Relaxed structures from a DFT study of an O vacancy near the interface of HfO2 on Ga-terminated GaAs(001)

They can include metastable forms and reference structures, such as a clean host or a free molecule. Learned potentials proposed many of the starting structures, and made any amorphous part.

A periodic cell (As40Ga48H2Hf38O86), relaxed in r2SCAN:
214
Lattice="11.3358 0 0 0 11.3358 0 0.2078 -0.655 27.7449" pbc="T T T"
Ga 8.34 0.362 0.246
Ga 5.572 8.368 0.214
Ga 3.37 10.9 0.156
Ga 5.932 2.664 0.427
Ga 11.119 3.115 0.432
Ga 2.533 5.575 0.465
Ga 0.416 8.18 0.546
Ga 8.695 5.593 0.797
As 4.339 1.296 1.645
As 7.216 9.799 1.553
As 9.96 1.411 1.75
As 4.247 6.921 1.724
As 1.686 9.844 1.736
As 7.163 4.143 1.936
As 1.376 4.14 1.964
As 10.144 7.063 2.006
Ga 0.134 -0.067 3.074
Ga 5.799 11.189 3.073
Ga 2.928 2.688 3.172
Ga 5.71 5.611 3.213
Ga 2.927 8.364 3.226
Ga 8.604 8.53 3.184
Ga 8.605 2.728 3.297
Ga 0.12 5.606 3.431
As 1.508 1.293 4.59
As 7.163 1.27 4.603
As 4.332 4.141 4.605
As 7.179 7.036 4.579
As 4.371 9.818 4.571
As 10.062 9.895 4.589
As 9.989 4.152 4.719
As 1.566 7.019 4.745
Ga 2.932 -0.127 6.01
Ga 8.617 -0.082 6.035
Ga 0.108 2.71 6.049
Ga 5.772 2.726 6.013
Ga 5.767 8.42 6.02
Ga 2.964 5.552 6.089
Ga 8.55 5.597 6.056
Ga 0.092 8.451 6.059
As 4.355 1.305 7.414
As 1.524 4.123 7.449
As 9.998 7.008 7.439
As 7.187 9.827 7.429
As 10.025 1.316 7.482
As 7.165 4.148 7.481
As 4.377 6.994 7.478
As 1.518 9.831 7.495
Ga 5.77 -0.095 8.847
Ga 2.972 2.727 8.839
Ga 0.082 5.55 8.816
Ga 0.086 -0.101 8.922
Ga 8.609 2.728 8.904
Ga 5.768 5.58 8.918
Ga 2.933 8.388 8.908
Ga 8.571 8.406 8.851
As 1.58 1.331 10.261
As 7.177 1.288 10.305
As 4.344 4.135 10.302
As 10.03 4.178 10.298
As 1.499 6.899 10.261
As 7.183 7.024 10.317
As 4.382 9.83 10.293
As 9.937 9.808 10.29
Ga 0.208 2.78 11.642
Ga 11.346 8.303 11.588
Ga 2.977 -0.073 11.704
Ga 5.775 2.723 11.706
Ga 2.902 5.504 11.748
Ga 8.605 5.61 11.709
Ga 8.487 -0.187 11.797
Ga 5.776 8.444 11.767
As 10.102 1.326 12.911
As 1.51 9.691 12.859
As 7.175 4.216 13.123
As 4.337 6.984 13.076
As 4.391 1.35 13.182
As 9.958 6.997 13.181
As 1.534 4.083 13.256
As 7.07 9.771 13.375
Ga 11.179 10.859 14.081
Ga 8.601 2.623 14.237
Ga 2.771 8.285 14.399
Ga 5.576 5.472 14.508
Ga 0.274 5.794 14.472
Ga 5.999 0.285 14.712
Ga 3.266 2.947 14.661
Ga 8.703 8.462 14.747
O 7.562 1.274 14.903
O 9.833 9.915 14.961
O 1.609 6.975 15.058
O 4.29 4.358 15.324
H 3.32 9.257 15.476
O 0.6 -0.188 15.749
O 9.058 2.945 16.031
O 3.134 1.95 16.168
O 11.143 5.365 16.237
O 5.931 6.06 16.226
O 8.194 7.787 16.434
O 5.846 0.744 16.527
O 10.836 8.04 16.524
O 5.457 9.053 16.842
Hf 7.849 1.429 16.999
Hf 10.494 10.141 16.964
Hf 1.683 0.86 17.053
O 0.78 2.708 17.142
Hf 1.347 6.933 17.118
O 3.42 7.206 17.148
O 8.776 -0.231 17.194
O 3.365 -0.273 17.305
Hf 10.419 3.784 17.275
Hf 4.213 5.211 17.273
Hf 6.393 7.548 17.544
O 2.185 5.086 17.625
O 1.628 8.941 17.731
Hf 3.728 9.189 17.858
Hf 4.585 1.371 18.004
Hf 9.683 7.323 17.979
O 11.373 0.253 18.196
O 4.064 3.435 18.278
O 9.259 5.284 18.296
O 6.577 2.053 18.564
O 9.186 2.285 18.55
O 5.297 6.052 18.739
O 10.304 9.139 18.773
Hf 1.965 3.505 18.862
O 0.188 6.881 18.879
O 2.467 1.491 18.999
O 7.87 7.832 18.995
O 11.263 3.835 19.183
O 4.99 0.069 19.445
O 5.011 8.472 19.367
Hf 0.901 8.923 19.641
Hf 10.575 1.07 19.874
O 2.517 7.309 20.024
O 2.749 10.035 20.004
Hf 9.64 4.665 20.19
Hf 7.645 2.137 20.258
O 8.768 0.408 20.391
O 2.25 4.569 20.566
Hf 4.467 6.713 20.56
O 0.242 10.684 20.629
O 7.693 4.122 20.824
Hf 4.877 9.984 20.824
Hf 7.897 8.004 20.951
Hf 2.306 0.414 21.104
O 0.768 1.832 21.078
O 9.684 2.71 21.05
O 9.295 6.537 21.06
O 4.966 4.708 21.337
O 6.386 6.766 21.335
Hf 1.402 6.333 21.454
O 0.429 8.127 21.476
O 6.734 9.65 21.534
O 11.122 4.997 21.569
O 9.234 9.422 21.629
O 3.49 2.152 21.703
O 6.752 1.185 21.795
O 4.316 8.321 21.959
Hf 8.095 -0.319 22.227
O 4.099 -0.131 22.21
Hf 3.294 4.028 22.271
Hf 6.627 4.911 22.414
O 3.167 6.184 22.424
Hf 11.149 2.946 22.557
Hf 11.085 9.761 22.558
O 1.575 10.76 22.738
Hf 10.027 6.24 23.064
O 1.544 3.692 23.243
O 7.963 6.253 23.244
Hf 4.662 1.46 23.376
O 0.677 6.388 23.495
O 6.331 3.059 23.555
O 9.855 4.209 23.582
O 10.066 8.246 23.67
Hf 4.168 7.675 23.848
O 5.562 5.742 24.037
O 11.445 1.846 24.208
O 3.917 3.444 24.189
O 8.162 -0.56 24.288
O 6.152 8.168 24.339
O 2.977 1.115 24.515
O 2.257 8.318 24.454
O 4.344 9.765 24.523
O 11.3 10.215 24.643
Hf 2.403 10.39 24.663
Hf 10.03 0.496 24.849
O 5.903 0.648 24.771
Hf 1.835 2.845 25.218
O 3.354 6.174 25.214
Hf 7.354 6.592 25.184
Hf 7.082 2.373 25.311
O 9.541 6.325 25.287
Hf 6.232 9.911 25.321
O 9.071 2.213 25.378
Hf 1.398 6.557 25.387
O 7.677 4.438 25.476
Hf 9.798 4.277 25.61
O 0.551 4.615 25.569
Hf 9.895 8.746 25.586
Hf 4.74 4.717 25.66
O 7.914 8.457 26.024
O 11.434 7.897 26.509
O 5.706 3.053 26.639
O 3.103 3.944 26.646
O 5.849 6.35 26.621
O 2.417 10.546 26.59
O 9.635 10.585 26.552
O 0.852 1.965 26.681
O 5.184 9.354 27.105
O 7.281 0.865 27.182
H 8.228 5.891 27.498
O 1.787 6.321 27.503
O 10.037 3.745 27.597

A periodic cell (As40Ga48H2Hf38O86, charge +2), relaxed in HSE06:
214
Lattice="11.3358 0 0 0 11.3358 0 0.2078 -0.655 27.7449" pbc="T T T"
Ga 5.515 8.377 0.241
Ga 8.306 0.434 0.371
Ga 5.894 2.724 0.449
Ga 2.449 5.701 0.414
Ga 0.298 8.32 0.425
Ga 11.12 3.221 0.558
Ga 8.669 5.654 0.766
As 4.266 1.311 1.556
As 1.621 9.932 1.644
As 7.156 9.851 1.565
As 4.173 6.974 1.721
As 9.934 1.5 1.826
As 7.122 4.229 1.922
As 1.398 4.248 1.977
As 10.101 7.159 1.95
Ga 0.119 -0.014 3.084
Ga 2.931 2.716 3.145
Ga 5.722 11.25 3.051
Ga 5.66 5.673 3.213
Ga 2.858 8.46 3.18
Ga 8.568 8.593 3.18
Ga 8.543 2.83 3.333
Ga 0.06 5.703 3.409
As 7.106 1.32 4.584
As 1.49 1.353 4.578
As 4.302 4.18 4.592
As 7.141 7.095 4.564
As 4.317 9.873 4.552
As 10.034 9.945 4.578
As 9.96 4.234 4.719
As 1.529 7.092 4.717
Ga 2.897 -0.077 6.01
Ga 8.577 -0.033 6.016
Ga 0.078 2.764 6.035
Ga 5.734 2.769 6.017
Ga 5.722 8.468 6.004
Ga 2.923 5.601 6.062
Ga 8.507 5.659 6.06
Ga 0.056 8.5 6.058
As 4.323 1.341 7.417
As 1.501 4.165 7.437
As 9.969 7.051 7.441
As 7.156 9.863 7.412
As 9.996 1.356 7.462
As 7.135 4.187 7.476
As 4.347 7.026 7.46
As 1.489 9.87 7.492
Ga 5.742 -0.07 8.838
Ga 2.937 2.758 8.84
Ga 11.388 5.579 8.806
Ga 8.538 8.443 8.847
Ga 11.39 -0.065 8.912
Ga 8.579 2.757 8.89
Ga 5.73 5.607 8.912
Ga 2.907 8.415 8.894
As 7.158 1.302 10.293
As 1.549 1.352 10.269
As 4.324 4.146 10.31
As 10.011 4.19 10.288
As 1.487 6.914 10.25
As 7.156 7.043 10.312
As 4.36 9.847 10.288
As 9.913 9.841 10.29
Ga 11.336 8.323 11.557
Ga 2.963 -0.057 11.697
Ga 5.758 2.715 11.704
Ga 0.169 2.79 11.653
Ga 2.872 5.506 11.745
Ga 8.58 5.609 11.686
Ga 8.459 -0.164 11.796
Ga 5.759 8.464 11.759
As 10.066 1.337 12.946
As 1.492 9.708 12.855
As 7.187 4.181 13.117
As 4.339 6.973 13.066
As 9.954 6.999 13.137
As 4.386 1.333 13.207
As 1.514 4.067 13.269
As 7.043 9.797 13.38
Ga 11.166 10.871 14.094
Ga 8.563 2.591 14.319
Ga 2.741 8.253 14.342
Ga 0.24 5.785 14.449
Ga 5.566 5.405 14.452
Ga 3.242 2.904 14.679
Ga 8.709 8.473 14.658
Ga 5.965 0.274 14.789
O 7.507 1.276 15.017
O 1.59 6.948 15.024
O 9.82 9.923 14.979
O 4.276 4.321 15.313
H 3.258 9.245 15.474
O 0.588 -0.197 15.777
O 9.03 2.889 16.137
O 3.131 1.918 16.215
O 5.99 5.939 16.182
O 11.098 5.378 16.253
O 8.277 7.692 16.338
O 10.911 8.052 16.5
O 5.822 0.681 16.649
O 5.564 8.943 16.675
O 3.457 7.123 17.008
Hf 10.481 10.113 16.962
Hf 1.683 0.828 17.077
Hf 7.816 1.362 17.097
O 0.76 2.67 17.148
Hf 1.381 6.908 17.072
Hf 4.249 5.171 17.232
O 8.761 -0.283 17.276
Hf 10.426 3.776 17.27
O 3.38 -0.3 17.435
Hf 6.51 7.451 17.398
O 2.21 5.059 17.583
Hf 3.805 9.09 17.591
O 1.715 8.87 17.753
Hf 9.752 7.242 17.891
Hf 4.55 1.374 18.117
O 11.403 0.17 18.248
O 4.085 3.423 18.294
O 9.268 5.221 18.32
O 6.564 1.88 18.732
O 9.141 2.166 18.705
O 5.337 6.095 18.679
O 10.293 9.053 18.745
Hf 1.96 3.523 18.835
O 0.232 6.849 18.844
O 7.921 7.724 18.902
O 2.407 1.525 19.029
O 11.264 3.789 19.19
O 4.907 8.566 19.27
Hf 0.903 8.89 19.613
O 4.599 0.328 19.828
Hf 10.603 1.02 19.916
O 2.583 7.219 20.032
Hf 9.655 4.624 20.212
O 2.624 10.008 20.197
Hf 7.677 2.08 20.384
Hf 4.543 6.705 20.512
O 2.291 4.485 20.595
O 11.369 10.578 20.671
O 8.863 0.431 20.77
Hf 7.963 7.965 20.844
Hf 4.704 9.919 20.811
O 7.737 4.055 20.869
Hf 2.48 0.518 21.08
O 0.794 1.731 21.131
O 9.775 2.698 21.142
O 9.307 6.486 21.095
O 5.072 4.733 21.292
O 6.48 6.772 21.327
O 6.683 9.605 21.265
Hf 1.491 6.283 21.468
O 0.495 8.069 21.46
O 11.173 4.999 21.555
O 3.659 2.146 21.744
O 9.184 9.385 21.754
O 6.637 1.099 21.87
O 4.397 8.262 21.952
Hf 7.836 -0.525 22.272
Hf 3.45 4.041 22.253
O 4.066 -0.225 22.421
O 3.266 6.149 22.417
Hf 11.302 3.055 22.517
Hf 6.705 4.915 22.458
Hf 11.158 9.656 22.509
O 1.55 10.768 22.721
Hf 10.075 6.214 23.099
O 1.691 3.778 23.224
O 8.023 6.178 23.335
Hf 4.872 1.495 23.376
O 0.751 6.345 23.472
O 6.452 3.039 23.581
O 9.947 4.161 23.58
O 10.238 8.185 23.699
Hf 4.268 7.571 23.86
O 0.3 1.913 24.144
O 5.599 5.637 24.067
O 3.979 3.473 24.213
O 8.008 10.259 24.195
O 2.336 8.362 24.338
O 4.572 9.635 24.442
Hf 2.77 10.464 24.362
O 10.827 10.545 24.39
O 3.112 1.187 24.511
O 6.226 7.964 24.453
O 6.07 0.627 24.771
Hf 1.995 2.959 25.128
O 3.372 6.218 25.247
O 9.652 6.221 25.277
Hf 7.473 6.476 25.314
Hf 1.411 6.726 25.332
Hf 6.358 9.753 25.338
O 9.247 2.101 25.403
Hf 7.211 2.335 25.402
O 7.822 4.34 25.548
O 0.674 4.594 25.55
Hf 9.789 9.01 25.473
Hf 10.732 0.82 25.604
Hf 9.954 4.256 25.611
Hf 4.768 4.737 25.733
O 7.976 8.393 26.124
O 2.436 10.551 26.3
O 11.374 8.104 26.375
O 5.731 3.056 26.603
O 9.695 -0.629 26.697
O 0.72 1.913 26.672
O 3.11 3.959 26.673
O 5.889 6.282 26.681
O 5.117 9.309 27.105
O 7.352 0.998 27.241
H 8.242 5.967 27.432
O 1.679 6.421 27.423
O 10.07 3.803 27.621
Ga 3.49 10.258 27.731

A periodic cell (As40Ga48H2Hf38O86, charge +1, net moment 1 μB), relaxed in HSE06:
214
Lattice="11.3358 0 0 0 11.3358 0 0.2078 -0.655 27.7449" pbc="T T T"
Ga 3.333 10.896 0.027
Ga 5.524 8.367 0.214
Ga 8.289 0.414 0.353
Ga 5.897 2.717 0.438
Ga 2.48 5.651 0.415
Ga 11.097 3.194 0.535
Ga 0.338 8.268 0.466
Ga 8.669 5.644 0.773
As 4.288 1.305 1.581
As 7.16 9.831 1.566
As 4.192 6.956 1.716
As 1.644 9.909 1.664
As 9.928 1.472 1.817
As 7.129 4.21 1.926
As 1.392 4.209 1.962
As 10.111 7.133 1.971
Ga 0.125 -0.031 3.078
Ga 2.93 2.702 3.149
Ga 5.74 11.233 3.059
Ga 5.671 5.661 3.211
Ga 2.876 8.432 3.187
Ga 8.575 8.581 3.181
Ga 8.551 2.807 3.328
Ga 0.075 5.671 3.41
As 1.493 1.337 4.58
As 7.116 1.308 4.592
As 4.306 4.172 4.591
As 7.149 7.083 4.567
As 4.328 9.858 4.557
As 10.041 9.935 4.581
As 9.966 4.213 4.72
As 1.537 7.071 4.718
Ga 2.904 -0.089 6.009
Ga 8.588 -0.041 6.02
Ga 0.085 2.752 6.037
Ga 5.74 2.762 6.015
Ga 5.733 8.46 6.007
Ga 2.933 5.591 6.066
Ga 8.517 5.647 6.057
Ga 0.065 8.488 6.053
As 4.329 1.336 7.414
As 1.504 4.159 7.437
As 9.975 7.045 7.437
As 7.163 9.86 7.414
As 10.003 1.351 7.466
As 7.14 4.183 7.475
As 4.353 7.023 7.462
As 1.494 9.863 7.489
Ga 5.749 -0.069 8.839
Ga 2.946 2.758 8.837
Ga 11.395 5.578 8.807
Ga 8.547 8.442 8.845
Ga 11.398 -0.07 8.914
Ga 8.586 2.758 8.891
Ga 5.739 5.608 8.911
Ga 2.913 8.415 8.896
As 1.487 6.92 10.25
As 7.163 1.308 10.292
As 1.557 1.354 10.262
As 4.325 4.155 10.302
As 10.014 4.197 10.288
As 7.162 7.05 10.309
As 9.92 9.838 10.287
As 4.364 9.851 10.286
Ga 0.183 2.798 11.644
Ga 11.338 8.326 11.57
Ga 2.966 -0.052 11.697
Ga 5.761 2.731 11.696
Ga 2.878 5.52 11.745
Ga 8.588 5.626 11.69
Ga 8.467 -0.162 11.792
Ga 5.762 8.469 11.762
As 10.081 1.34 12.923
As 1.501 9.71 12.856
As 7.176 4.211 13.105
As 4.332 6.991 13.069
As 4.385 1.355 13.187
As 9.955 7.008 13.153
As 1.514 4.09 13.26
As 7.054 9.802 13.372
Ga 11.173 10.877 14.091
Ga 8.581 2.625 14.266
Ga 2.75 8.276 14.377
Ga 5.562 5.438 14.469
Ga 0.247 5.8 14.474
Ga 5.979 0.298 14.748
Ga 3.243 2.935 14.662
Ga 8.708 8.482 14.69
O 7.523 1.305 14.949
O 1.598 6.966 15.043
O 9.827 9.931 14.968
O 4.272 4.347 15.311
H 3.275 9.258 15.489
O 0.594 -0.184 15.765
O 9.049 2.935 16.065
O 3.118 1.937 16.175
O 5.962 5.993 16.191
O 11.11 5.384 16.255
O 8.24 7.739 16.364
O 10.884 8.062 16.507
O 5.838 0.723 16.583
O 5.51 8.992 16.752
Hf 7.834 1.424 17.032
Hf 10.483 10.145 16.964
Hf 1.688 0.848 17.07
Hf 1.365 6.931 17.099
O 3.439 7.167 17.074
O 8.773 -0.225 17.221
O 0.771 2.699 17.156
Hf 4.229 5.196 17.248
Hf 10.414 3.779 17.285
O 3.38 -0.28 17.372
Hf 6.462 7.493 17.445
O 2.198 5.082 17.605
Hf 3.772 9.134 17.723
O 1.68 8.908 17.759
Hf 9.731 7.287 17.921
Hf 4.572 1.382 18.059
O 11.376 0.236 18.215
O 4.07 3.438 18.278
O 9.265 5.262 18.312
O 6.575 2.011 18.619
O 9.169 2.283 18.612
O 5.32 6.088 18.698
Hf 1.957 3.515 18.839
O 10.304 9.107 18.751
O 0.21 6.879 18.863
O 7.903 7.768 18.918
O 2.448 1.513 19.01
O 11.264 3.826 19.195
O 4.954 8.527 19.326
O 4.85 0.225 19.643
Hf 0.905 8.915 19.647
Hf 10.569 1.04 19.896
O 2.547 7.276 20.043
O 2.703 10.037 20.11
Hf 9.633 4.637 20.198
Hf 7.638 2.092 20.307
O 8.759 0.393 20.456
Hf 4.511 6.728 20.532
O 2.268 4.538 20.573
O 0.184 10.658 20.645
Hf 4.799 9.972 20.826
O 7.715 4.071 20.85
Hf 7.922 7.987 20.862
Hf 2.357 0.451 21.117
O 0.781 1.803 21.092
O 9.72 2.678 21.11
O 9.277 6.492 21.087
O 5.031 4.721 21.298
O 6.44 6.761 21.344
O 6.728 9.631 21.356
Hf 1.445 6.329 21.471
O 0.463 8.127 21.49
O 11.143 5.003 21.562
O 9.218 9.362 21.642
O 3.591 2.128 21.716
O 6.71 1.136 21.862
O 4.379 8.286 21.959
Hf 8.005 -0.442 22.244
Hf 3.387 4.026 22.211
O 4.068 -0.194 22.346
Hf 6.676 4.912 22.431
O 3.228 6.161 22.414
Hf 11.236 3.028 22.513
Hf 11.074 9.766 22.559
O 1.551 10.779 22.747
Hf 10.046 6.241 23.083
O 1.638 3.769 23.212
O 8 6.175 23.321
Hf 4.827 1.482 23.361
O 0.713 6.373 23.487
O 6.404 3.047 23.593
O 9.918 4.178 23.583
O 10.153 8.229 23.688
Hf 4.245 7.586 23.848
O 0.301 1.896 24.138
O 5.589 5.652 24.06
O 3.935 3.465 24.185
O 8.019 10.299 24.175
O 6.205 7.993 24.42
O 2.336 8.337 24.398
O 4.527 9.673 24.448
O 3.092 1.162 24.514
Hf 2.693 10.429 24.455
O 11.102 10.396 24.588
O 6.039 0.639 24.766
Hf 1.97 2.944 25.1
O 3.365 6.18 25.236
O 9.619 6.252 25.278
Hf 7.439 6.497 25.281
Hf 1.414 6.67 25.349
Hf 6.368 9.783 25.283
O 9.223 2.117 25.396
Hf 7.192 2.33 25.372
O 7.795 4.355 25.543
Hf 9.831 8.936 25.523
Hf 10.704 0.789 25.557
Hf 9.909 4.267 25.604
O 0.651 4.584 25.556
Hf 4.763 4.713 25.695
O 7.953 8.398 26.112
O 11.386 8.024 26.427
O 2.443 10.555 26.387
O 5.727 3.046 26.603
O 0.667 1.869 26.656
O 3.108 3.928 26.659
O 5.873 6.28 26.664
O 9.649 10.688 26.674
O 5.135 9.308 27.103
O 7.335 0.977 27.238
O 1.713 6.382 27.449
H 8.229 5.96 27.458
O 10.061 3.798 27.618

A periodic cell (As40Ga48H2Hf38O86), relaxed in HSE06:
214
Lattice="11.3358 0 0 0 11.3358 0 0.2078 -0.655 27.7449" pbc="T T T"
Ga 3.362 10.875 0.129
Ga 5.526 8.337 0.22
Ga 8.305 0.378 0.289
Ga 5.914 2.692 0.432
Ga 11.069 3.11 0.438
Ga 2.504 5.589 0.435
Ga 0.377 8.207 0.526
Ga 8.678 5.612 0.784
As 4.326 1.291 1.628
As 7.183 9.796 1.553
As 4.208 6.914 1.735
As 1.666 9.858 1.723
As 9.935 1.413 1.786
As 1.365 4.122 1.922
As 7.146 4.17 1.939
As 10.126 7.081 2.002
Ga 0.129 -0.066 3.084
Ga 5.778 11.195 3.069
Ga 2.925 2.677 3.153
Ga 5.688 5.623 3.22
Ga 2.9 8.377 3.221
Ga 8.586 8.548 3.182
Ga 8.574 2.751 3.312
Ga 0.097 5.597 3.402
As 1.499 1.304 4.588
As 7.14 1.274 4.604
As 4.31 4.142 4.598
As 7.163 7.051 4.576
As 4.351 9.825 4.567
As 10.048 9.902 4.59
As 9.976 4.163 4.72
As 1.544 7.012 4.726
Ga 2.919 -0.12 6.01
Ga 8.605 -0.071 6.035
Ga 0.098 2.719 6.046
Ga 5.752 2.732 6.013
Ga 5.751 8.431 6.019
Ga 2.949 5.558 6.082
Ga 8.534 5.612 6.054
Ga 0.077 8.449 6.051
As 4.341 1.311 7.415
As 1.513 4.131 7.448
As 9.984 7.016 7.439
As 7.175 9.836 7.426
As 10.017 1.325 7.479
As 7.151 4.157 7.475
As 4.364 7.001 7.472
As 1.504 9.833 7.487
Ga 5.761 -0.087 8.847
Ga 2.961 2.734 8.84
Ga 0.07 5.558 8.815
Ga 0.078 -0.095 8.92
Ga 8.598 2.739 8.899
Ga 5.756 5.589 8.915
Ga 2.924 8.396 8.904
Ga 8.561 8.417 8.851
As 1.572 1.335 10.263
As 7.172 1.297 10.298
As 4.335 4.142 10.3
As 10.021 4.184 10.296
As 1.492 6.908 10.256
As 7.174 7.033 10.315
As 4.373 9.838 10.291
As 9.93 9.819 10.29
Ga 0.201 2.789 11.643
Ga 11.344 8.315 11.584
Ga 2.976 -0.064 11.709
Ga 5.771 2.73 11.701
Ga 2.891 5.512 11.744
Ga 8.6 5.618 11.707
Ga 8.48 -0.174 11.796
Ga 5.773 8.458 11.766
As 10.094 1.335 12.913
As 1.507 9.701 12.863
As 7.174 4.216 13.116
As 4.335 6.988 13.066
As 4.393 1.359 13.185
As 9.96 7.005 13.172
As 1.525 4.093 13.256
As 7.066 9.791 13.372
Ga 11.179 10.875 14.094
Ga 8.596 2.629 14.254
Ga 2.767 8.28 14.394
Ga 5.569 5.464 14.494
Ga 0.265 5.804 14.488
Ga 6.002 0.305 14.73
Ga 3.258 2.954 14.661
Ga 8.712 8.482 14.724
O 7.564 1.283 14.922
O 9.836 9.93 14.965
O 1.614 6.969 15.058
O 4.282 4.364 15.318
H 3.317 9.262 15.473
O 0.593 -0.165 15.761
O 9.054 2.958 16.041
O 3.115 1.957 16.162
O 5.939 6.049 16.206
O 11.126 5.382 16.251
O 8.213 7.773 16.392
O 5.851 0.765 16.542
O 10.867 8.065 16.51
O 5.471 9.043 16.819
Hf 7.857 1.441 17.021
Hf 10.498 10.153 16.973
Hf 1.691 0.863 17.072
Hf 1.364 6.945 17.121
O 3.433 7.206 17.134
O 8.788 -0.215 17.203
O 0.777 2.709 17.174
O 3.378 -0.263 17.316
Hf 10.417 3.785 17.296
Hf 4.224 5.218 17.268
Hf 6.417 7.54 17.503
O 2.199 5.096 17.619
O 1.655 8.935 17.757
Hf 3.743 9.186 17.832
Hf 9.71 7.311 17.936
Hf 4.589 1.386 18.024
O 11.388 0.242 18.22
O 4.073 3.45 18.273
O 9.253 5.287 18.301
O 6.592 2.045 18.593
O 9.203 2.299 18.563
O 5.319 6.076 18.72
O 10.307 9.129 18.764
Hf 1.964 3.519 18.855
O 0.198 6.895 18.867
O 7.899 7.805 18.939
O 2.49 1.513 18.993
O 11.277 3.898 19.184
O 5.003 8.489 19.352
O 4.964 0.119 19.49
Hf 0.903 8.919 19.665
Hf 10.565 1.026 19.909
O 2.753 10.042 20.029
O 2.537 7.303 20.051
Hf 9.633 4.674 20.191
Hf 7.649 2.104 20.296
O 8.746 0.395 20.387
O 2.277 4.569 20.572
Hf 4.508 6.741 20.555
O 0.257 10.677 20.653
Hf 4.88 9.989 20.819
O 7.715 4.095 20.853
Hf 7.93 8.035 20.887
O 0.8 1.839 21.049
O 9.717 2.706 21.045
Hf 2.338 0.421 21.112
O 9.276 6.516 21.097
O 5.017 4.74 21.312
O 6.443 6.78 21.35
O 6.776 9.67 21.372
Hf 1.431 6.343 21.481
O 0.448 8.133 21.5
O 11.136 5.017 21.565
O 9.256 9.388 21.646
O 3.539 2.148 21.714
O 6.77 1.173 21.864
O 4.38 8.315 21.968
O 4.126 -0.135 22.231
Hf 3.369 4.035 22.222
Hf 8.099 -0.376 22.287
Hf 6.67 4.938 22.421
O 3.213 6.188 22.426
Hf 11.207 3.007 22.486
Hf 11.088 9.814 22.609
O 1.606 10.763 22.748
Hf 10.04 6.261 23.085
O 1.608 3.798 23.203
O 7.987 6.216 23.324
Hf 4.755 1.457 23.377
O 0.695 6.389 23.508
O 6.354 3.062 23.601
O 9.91 4.196 23.575
O 10.129 8.265 23.709
Hf 4.187 7.619 23.853
O 0.36 1.91 24.093
O 5.576 5.659 24.058
O 3.898 3.438 24.193
O 7.867 10.313 24.161
O 3.045 1.118 24.52
O 6.116 8.015 24.474
O 2.302 8.307 24.48
O 4.41 9.731 24.468
Hf 2.515 10.394 24.616
O 11.365 10.274 24.692
O 5.963 0.672 24.807
Hf 1.935 2.927 25.082
O 3.352 6.146 25.234
Hf 10.6 0.735 25.31
Hf 7.154 2.342 25.337
O 9.607 6.274 25.287
Hf 7.404 6.52 25.271
Hf 6.274 9.827 25.282
O 9.171 2.161 25.372
Hf 1.402 6.6 25.387
O 7.765 4.386 25.533
Hf 9.866 4.26 25.595
O 0.628 4.574 25.572
Hf 9.866 8.84 25.578
Hf 4.756 4.696 25.681
O 7.957 8.377 26.111
O 0.549 1.821 26.541
O 11.398 7.949 26.501
O 2.438 10.581 26.546
O 5.732 3.049 26.625
O 9.616 10.667 26.569
O 3.108 3.899 26.663
O 5.858 6.264 26.675
O 5.119 9.288 27.145
O 7.32 0.933 27.229
H 8.221 5.94 27.497
O 1.747 6.336 27.493
O 10.046 3.774 27.608
